compound & symmetry & system & theory & remark & near-E_F spin polarization [%] \\
\hline
BaMnFeAs2 (100) & I-4m2 & slab thickness = 7.9 Å & WC & doubtful & 2.27 \\